Calculated properties

Ru(EtCp)(dmpd) adsorbed on Ru(10-15) precovered with 1.2 dmpd per nm², 1.69 nm² cell, dmpd: 2,4-dimethylpentadienyl | rev-vdW-DF2 | shortest ruthenium-ruthenium bond from adsorbate to surface: 2.52 angstrom | closest C(ads)–Ru(surf) contact: 2.13 angstrom | closest H(ads)–Ru(surf) contact: 1.91 angstrom | longest C–C bond in the adsorbed species: 1.53 angstrom | max. Ru-C bond length (adsorbate): 2.38 angstrom | C–H bond distance in the adsorbate: 1.17 angstrom